Simulation summary

Pt in place of one N atom 2.1 Å below the TiN(100) surface; RPBE on rescaled rev-vdW-DF2 geometries (remark: the same calculation in rev-vdW-DF2 missed its lab check on pure metals); substitutional energy of Pt in place of N (Pt from bulk Pt, N to NH3 gas − 3/2 H2): 5.25 eV; segregation energy ΔE_seg referenced to a like site 4.3 Å beneath the surface (negative values favour this site): -0.29 eV
substitutional Pt on one Al site 2.9 Å below the Al-terminated NiAl(100) surface; rev-vdW-DF2 (remark: this method missed its lab check on pure metals; the clean slab may be magnetic); E_sub (Pt replacing Al, solid Pt and Al as references): 0.07 eV
In on Ta's site in amorphous Ta50N32O18, mean over sites; PBEsol on r2SCAN geometries (remark: not checked against measurements; a learned potential made the glass); substitutional defect formation energy (bulk In and bulk Ta reservoirs): 2.45 eV
Sc_Zr in ZrSi2(021) (Si-terminated, site depth 1.1 Å), lattice constants c < a < b; rev-vdW-DF2 (remark: this method missed its lab check on pure metals); E_sub (Sc replacing Zr, solid Sc and Zr as references): 0.13 eV; segregation energy ΔE_seg referenced to a like site 4.6 Å beneath the surface (negative values favour this site): -0.21 eV
H in place of one Al atom in the top plane of the Al/Ru-terminated RuAl(110) surface, H sits at the side of the vacancy, whose formation is included; r2SCAN+rVV10 on rescaled rev-vdW-DF2 geometries (remark: the same calculation in rev-vdW-DF2 missed its lab check on pure metals; the slab may have a lower magnetic state); E_subst(H_Al) relative to ½ H2(g) and Al(s): 2.70 eV; segregation energy ΔE_seg referenced to a like site 4.2 Å beneath the surface (negative values favour this site): -1.47 eV
Ga substituting for one Si atom at a depth of 1.6 Å in Ni/Si-terminated NiSi(010), crystal axes b, a, c in order of increasing length; rev-vdW-DF2 (remark: this method missed its lab check on pure metals); substitution energy E_sub with GaH3 gas minus 3/2 H2 as the Ga reservoir and solid Si as the Si reservoir: -1.06 eV; segregation energy ΔE_seg referenced to a like site 5.0 Å beneath the surface (negative values favour this site): 0.14 eV
Ta_Si in ScSi(010) (Sc-terminated, site depth 2.1 Å), in the c < a < b setting, Ta leaves the lattice site during relaxation; rev-vdW-DF2 (remark: this method missed its lab check on pure metals; a host atom moved far off its site); E_sub (Ta replacing Si, solid Ta and Si as references): 3.31 eV
P at an Cu site in a-Cu50Ta50, mean of the per-site values; r²SCAN (remark: not checked against measurements; a learned potential made the glass; only 2 sites gave a value); substitutional defect formation energy (bulk P and bulk Cu reservoirs): -1.50 eV
Co/Si-terminated CoSi2(110) with one Co atom 1.9 Å below the surface replaced by Rh; BEEF-vdW on rescaled rev-vdW-DF2 geometries (remark: the same calculation in rev-vdW-DF2 missed its lab check on pure metals); substitution energy of Rh for Co relative to solid Rh and ferromagnetic bulk Co: 0.11 eV; segregation energy ΔE_seg referenced to a like site 3.8 Å beneath the surface (negative values favour this site): 0.07 eV
Re at an Ta site in a-Ta39Al14N47, mean of the per-site values; r²SCAN (remark: not checked against measurements; a learned potential made the glass); substitutional defect formation energy (bulk Re and bulk Ta reservoirs): 2.24 eV
substitutional Ir on one Si site 3.2 Å below the Si-terminated Mo3Si(110) surface; BEEF-vdW on rescaled rev-vdW-DF2 geometries (remark: the same calculation in rev-vdW-DF2 missed its lab check on pure metals); E_sub (Ir replacing Si, solid Ir and Si as references): 1.07 eV
Ir in place of one Si atom 1.5 Å below the Si-terminated IrSi(011) surface, axes b < a < c; rev-vdW-DF2 (remark: this method missed its lab check on pure metals; a whole plane shifted sideways, so it may depend on the slab's size); E_sub (Ir replacing Si, solid Ir and Si as references): 2.68 eV
Si on Ni's site in amorphous Ni50Ta50, mean over sites; r²SCAN (remark: not checked against measurements; a learned potential made the glass; only 2 sites gave a value); substitutional defect formation energy (bulk Si and bulk Ni reservoirs): -0.87 eV
Zr in place of one Ta atom 3.7 Å below the N-terminated ε-TaN(10-11) surface; r2SCAN+rVV10 on rescaled rev-vdW-DF2 geometries (remark: the same calculation in rev-vdW-DF2 missed its lab check on pure metals); E_sub (Zr replacing Ta, solid Zr and Ta as references): -1.16 eV
Zn in place of one Mo atom 0.1 Å below the Mo/Si-terminated tetragonal MoSi2(110) surface; rev-vdW-DF2 (remark: this method missed its lab check on pure metals); E_sub (Zn replacing Mo, solid Zn and Mo as references): 0.80 eV; segregation energy ΔE_seg referenced to a like site 4.6 Å beneath the surface (negative values favour this site): -2.82 eV
single Ta-for-Mo substitution in the uppermost atomic plane of Mo(111); RPBE on rescaled rev-vdW-DF2 geometries (remark: the same calculation in rev-vdW-DF2 missed its lab check on pure metals); E_sub (Ta replacing Mo, solid Ta and Mo as references): -0.12 eV; segregation energy ΔE_seg referenced to a like site 5.2 Å beneath the surface (negative values favour this site): 0.24 eV
Mg at an Zr site in a-Cu50Zr50, mean of the per-site values; RPBE on r2SCAN geometries (remark: not checked against measurements; a learned potential made the glass; only 1 site gave a value); substitutional defect formation energy (bulk Mg and bulk Zr reservoirs): 0.11 eV
In substituting for one Ti atom at a depth of 1.1 Å in Si/Ti-terminated Ti5Si3(0001); r2SCAN+rVV10 on rescaled rev-vdW-DF2 geometries (remark: the same calculation in rev-vdW-DF2 missed its lab check on pure metals; the slab may have a lower magnetic state); substitution energy E_sub with InH3 gas minus 3/2 H2 as the In reservoir and solid Ti as the Ti reservoir: 0.13 eV; segregation energy ΔE_seg referenced to a like site 3.8 Å beneath the surface (negative values favour this site): -0.43 eV
Nb in place of one Rh atom in the top plane of the Rh(110) surface; rev-vdW-DF2 (remark: this method missed its lab check on pure metals); E_sub (Nb replacing Rh, solid Nb and Rh as references): -1.69 eV; segregation energy ΔE_seg referenced to a like site 5.2 Å beneath the surface (negative values favour this site): 0.20 eV
K at an W site in a-W39Si23N38, mean of the per-site values; RPBE on r2SCAN geometries (remark: not checked against measurements; a learned potential made the glass); substitutional defect formation energy (bulk K and bulk W reservoirs): 2.73 eV
V on W's site in amorphous WSi2, mean over sites; r²SCAN (remark: not checked against measurements; a learned potential made the glass); substitutional defect formation energy (bulk V and bulk W reservoirs): -0.77 eV
single phosphorus atom substituted into the ruthenium lattice 4.4 Å beneath the (10-11) face; rev-vdW-DF2 (remark: this method missed its lab check on pure metals); substitution energy E_sub with PH3 gas minus 3/2 H2 as the P reservoir and solid Ru as the Ru reservoir: 0.20 eV
substitutional Nb at the Ti site 0.6 Å below the Si/Ti-terminated C54-TiSi2(131) surface, a < b < c setting; BEEF-vdW on rescaled rev-vdW-DF2 geometries (remark: the same calculation in rev-vdW-DF2 missed its lab check on pure metals); E_sub (Nb replacing Ti, solid Nb and Ti as references): 0.08 eV; segregation energy ΔE_seg referenced to a like site 4.6 Å beneath the surface (negative values favour this site): 0.11 eV
B on Ru's site in amorphous Ru72B28, mean over sites; PBEsol on r2SCAN geometries (remark: not checked against measurements; a learned potential made the glass); substitutional defect formation energy (bulk B and bulk Ru reservoirs): 0.55 eV
single Pd-for-Cu substitution in the uppermost atomic plane of Cu(100); rev-vdW-DF2 (remark: this method missed its lab check on pure metals); E_sub (Pd replacing Cu, solid Pd and Cu as references): -0.37 eV; segregation energy ΔE_seg referenced to a like site 5.4 Å beneath the surface (negative values favour this site): 0.03 eV
Nb substituting for one Co atom at a depth of 4.1 Å in Al/Co-terminated CoAl(110); RPBE on rescaled rev-vdW-DF2 geometries (remark: the same calculation in rev-vdW-DF2 missed its lab check on pure metals); substitution energy of Nb for Co relative to solid Nb and ferromagnetic bulk Co: 2.53 eV
Na at an Mo site in a-Mo2C, mean of the per-site values; r²SCAN (remark: not checked against measurements; a learned potential made the glass); substitutional defect formation energy (bulk Na and bulk Mo reservoirs): 2.34 eV